Simulation summary

[r²SCAN] amorphous In59Si22Sn19 oxide (remark: a learned potential made the glass): static dielectric constant = 14.3
[r²SCAN] amorphous Si78Mg22 oxynitride with 78% N (remark: a learned potential made the glass): static dielectric constant = 8.98